Computed values

tantalum nitride (P-62m), B at a vacancy trap on the Ta sublattice, minimum-energy Ta site, B bound to 2 N, vacancy formation energy included, B source α-rhombohedral B, removed Ta relative to the element
functional: r2SCAN+rVV10 on rescaled r2SCAN geometries
remark: not checked against measurements
energy of solution ΔE_sol (ZPE not included): 4.32 eV

potassium interstitial in amorphous TiB2, relaxed from the largest voids, site-averaged
functional: RPBE on r2SCAN geometries
remark: not checked against measurements; a learned potential made the glass; the glass settled further at some sites; an estimate, as the glass settled further at some sites
insertion energy relative to bulk K: 3.50 eV

vanadium aluminum carbide (P63/mmc), Cl at a vacancy trap on the C sublattice, Cl neighboring 6 V, incl. C vacancy formation, μ_Cl from Cl2(g), μ_C from pure C
functional: PBEsol on rescaled r2SCAN geometries
remark: not checked against measurements
energy of solution ΔE_sol (ZPE not included): 3.33 eV
solution energy including r2SCAN zero-point energy: 3.39 eV

zirconium carbide (Fm-3m), point defect Nb_i
functional: PBEsol on r2SCAN geometries
remark: not checked against measurements
heat of solution of Nb from bulk niobium: 8.62 eV